vdW-DF-cx predicts that Hf5 Te4 (space group I4/m, #87) has a density of states within about 0.4 eV of the Fermi level of 0.579 states/eV per atom.
DFT-LDA gives a neutral Ba vacancy in BaCu4As2 (space group R-3m) (28-atom cell) a density of states within about 0.4 eV of the Fermi level of 0.262 states/eV per atom.
r2SCAN meta-GGA gives Cd substituting for Al (site 1 of 5) in MgLa2Al7 (space group P-4m2) (1 in 28) a density of states within about 0.4 eV of the Fermi level of 0.427 states/eV per atom.
HSE06 hybrid DFT predicts that Ba3 Eu1 O10 Ti4 (space group I4/mmm, #139) has a density of states within about 0.4 eV of the Fermi level of 0.184 states/eV per atom, a spin polarisation near the Fermi level of 43.45 % and a largest spin moment on one atom of 6.905 μB.